Calculated properties

MoP (space group P-6m2), Mn on P's site / PBEsol on r2SCAN geometries (remark: not checked against measurements) / solution energy (against bulk Mn and bulk P) 3.50 eV